Computed values

In the lab, Co (Im-3m) shows a saturation moment per atom of 1.41 μB (bcc). Within RPBE, Co (space group Im-3m, cubic) is found to have a magnetic moment of 1.79 μ_B/atom.